When SrCdOS (P63mc) is calculated with r2SCAN meta-GGA, the maximum phonon frequency is 540 cm⁻¹, the mean vibrational frequency is 203 cm⁻¹, the Debye characteristic temperature from the first moment of the phonon spectrum is 390 K, the width of the largest phonon bandgap is 76 cm⁻¹, the ZPE is 37.8 meV per atom and the constant-volume specific heat (Cv, 298 K) is 0.363 kJ/(kg K).